Crystal, Symmetry, System, expt., Functional, Remark, Result
chalcopyrite As₂CdSi, -, -, band gap 1.51 eV (chalcopyrite), vdW-DF-cx, -, calculated E_g 0.5 eV
NbTiZn₄, F4̄3m, -, -, PET-MAD-S 1.6 (machine-learned potential), -, volume per atom 15 Å3/atom
SbB3P3As, Cm, -, -, PET-OMat-S (machine-learned potential), -, volume per atom 17 Å3/atom
Ag₂MgMoSe₄, I4̄, -, -, DFT-r2SCAN, not the ground state, hole effective mass (harmonic mean over directions) 1.233 m_0; Voigt–Reuss–Hill shear modulus 11.76 GPa; E_Hill 32.82 GPa; second-order elastic constant C11 64.07 GPa; second-order elastic constant C12 46.16 GPa; second-order elastic constant C13 47.18 GPa
SnPb9Si2, P-4m2, -, -, DFT-r2SCAN, -, enthalpy of formation 0.3 eV/atom
HfS₆VZr, P3m1, shear strain of +4.5% between the [112̄0] and [11̄00] directions, -, rev-vdW-DF2, -, net magnetic moment μ 0.1 μB per atom
Hf2Zr2Se7Te, Pm, +1.5% uniaxial strain along [100], -, r2SCAN+D3(BJ), -, "E_strain 1.892 meV atom⁻¹; σ (uniaxial, tension positive) 1.595 GPa"
Au₇Ni₂, P3̄1m, -, -, DFT-r2SCAN, -, lattice parameter a 4.960 Å; length of lattice vector c 6.797 Å; ρ 17.16 g/cm^3; mean nearest-neighbour (NN) spacing 2.724 Å; shortest Ni–X distance (X in the first shell) 2.719 Å; longest Ni–neighbour distance in the first coordination sphere 2.864 Å
C₈H₉N₃O₂Se₂, P1̄, -, -, DD-RSH-CAM, -, calculated E_g 4.7 eV
C4H7BrClNS2, Cc, -, -, B3LYP, -, calculated direct band gap 3.901 eV
NaAg3HfTe4, P-43m, -, -, DFT-HSE06, -, calculated E_g 2.5 eV
RbRhS₂, R3̄m, -, -, DFT-r2SCAN, -, volume per atom 21 Å3/atom
AlPd₂Pt, P4/mmm, -, -, DFT (LDA), -, volume per atom 14 Å3/atom
Ti7CoCu8, Pmm2, +1.5% uniaxial strain along [001], -, DFT-r2SCAN, -, calculated E_g 0.0 eV
FeMn₂Ni₈Pt, Cm, (100) plane strained biaxially by -0.8%, -, DFT-PBEsol, -, lattice parameter a 8.762 Å; unit-cell edge length b 4.991 Å; length of lattice vector c 6.097 Å; ρ 10.34 g/cm^3; mean nearest-neighbour (NN) spacing 2.458 Å; shortest Pt–X distance (X in the first shell) 2.495 Å
Te₂V, P6₃mc, "under biaxial strain of +2.25% in the (0001) plane, other dimensions fixed", -, DFT-HSE06, -, max. atomic spin moment m_s 1.819 μ_B
AsAuSe, P2₁/m, -, -, MS0, doubtful: it includes the strain energy of another functional's geometry, enthalpy of formation 0.0 eV/atom
Nb3CAs, Cmcm, -, -, PET-OMAD-S (machine-learned potential), -, enthalpy of formation -0.7 eV/atom
Co₆MnMo, P6̄m2, -, -, DFT-PBEsol, doubtful, calculated E_g 0.0 eV
Bi₂O₆Te, Cmce, "under biaxial strain of -3% in the (100) plane, other dimensions fixed", -, DFT-r2SCAN, -, mean in-plane normal stress in the tension-positive convention -10.20 GPa
Al₃Ga₃N₂P₄, P3m1, (112̄0) plane strained biaxially by -3.6%, -, DFT-HSE06, -, volume per atom 16 Å3/atom
NiRh7Pd2, C2, -0.8% biaxial strain in the (001) plane, -, DFT-PBEsol, -, volume per atom 13 Å3/atom
Co₅NiO₈, F4̄3m, -, -, MS0, -, mean density of states in a window of roughly ±0.4 eV centred on E_F 0.693 states/eV per atom; spin polarization P close to the Fermi level -14.69 %; max. atomic spin moment m_s 2.929 μ_B
CO₂, Pa3̄, -, -, LAK, -, calculated E_g 7.1 eV